Simulation summary

- aqueous cleavage of the B-O bond of [B(OH)2F-OSiH3]⁻ (a cluster model of borosilicate glass) by water, 3 further explicit waters, in pure water, dissociative path: ωB97M-V/C-PCM//B3LYP-D4 (remark: this method missed its lab check) Gibbs energy change ΔG for forming the prereaction complex from the separated reactants at 25 °C -0.7 kJ/mol, Gibbs energy of the first transition state relative to the separated reactants (B-O breaks, 25 °C) 54.7 kJ/mol, free energy of the bond-cleaved intermediate (no replacement group bound) with respect to the isolated reactants at 25 °C 31.0 kJ/mol, ΔG of TS2 vs. separated reactants (B–O formation, 25 °C) 53.0 kJ/mol, relative Gibbs energy of the post-reaction complex (25 °C, separated reactants as zero) 14.8 kJ/mol
- amorphous form of InGaZnO4, O atom (bonded to 2 In and 2 Ga; 3.61 Å from the defect) at an O vacancy holding one H (charge -1; as H on metal; the missing O was bonded to 3 In and 1 Ga; nearest metals In at 1.6 Å, In at 1.8 Å, In at 2.2 Å, Zn at 3.5 Å and Ga at 3.6 Å): LAK on r2SCAN geometries (remark: such values missed their lab check; a learned potential made the glass; metals trap two of the electrons, and in HSE06 such forms are almost never as stable as charge +1; the sign means little, as η is near 1) ¹⁷O QCC (C_Q) -1.23 MHz
- hexagonal GaN, carbon-for-nitrogen substitution (CN): HSE minimum C–Ga interatomic distance in charge state +1 1.99 Å, off-center displacement of C (charge state +1) 0.06 Å, minimum C–Ga interatomic distance in charge state 0 1.96 Å, off-center displacement of C (charge state 0) 0.05 Å, minimum C–Ga interatomic distance in charge state -1 1.92 Å, off-center displacement of C (charge state -1) 0.00 Å
- the gas-phase dissociative ionization e⁻ + MgHCl → MgCl + H⁺ + 2 e⁻: CCSD(T)//ωB97X-D3(BJ) (remark: not checked against measurements) thermodynamic energy threshold E_thr at 0 K 16.55 eV
- beta-Si3N4, titanium-for-silicon substitution (TiSi), charge -1, spin 1/2, about Cs symmetry, nucleus: N with 2 Si at 1.67 to 1.68 Å and 1 Ti at 1.93 Å, 1.93 Å from the atom with the most spin, mean of 2 alike: r2SCAN on HSE06 geometries (remark: in a test radical the isotropic part was over 25% off the all-electron value) a_iso(¹⁴N) -3.16 MHz, dipolar hyperfine coupling T of ¹⁴N (A∥ = A_iso + 2T) -0.72 MHz
- (101) surface of α-cristobalite SiO2 with a single-silanol density of 4.9 nm⁻², etch step (*O)3Si(OCH3) + HF(g) → (*O)2SiF(OCH3) + *OH (HF breaking the Si-O back bond), 1.63 nm² slab model: r2SCAN+rVV10 (remark: this method missed its lab check on barriers) activation energy Ea with respect to the adsorbed reactant state 1.61 eV, ETS (relative to separated reactants) 0.84 eV, Ea,rev 0.64 eV
- product complex of the gas-phase oxygen transfer RuOF4 + CO → RuF4 + CO2, singlet spin state: ωB97M-V//ωB97X-D3(BJ) (remark: not checked against measurements) H(298 K) − ΣH(free reactants, 298 K) -219.6 kJ/mol
- pristine Ru(0001) slab, band of the in-plane vibration of H bonded to three Ru (the lower in wavenumber of 2 such; one mode per cell) at the reacting site after the step N2H4 → NHNH2* + H* (N2H4 dissociates at a bond to H), A_cell = 1.0 nm²: rev-vdW-DF2 (remark: such values missed their lab check in r2SCAN+rVV10; the product may have lower forms) wave number (harmonic) 753 cm-1